DFT results

r2SCAN run on La₃Cu₂Sb₄ (space group I-42d) finished: theoretical density = 7.17 g/cm3, ΔE vs. competing phases = 40 meV per atom, E_coh = 4.32 eV/atom, DOS at E_F = 0.48 per eV per atom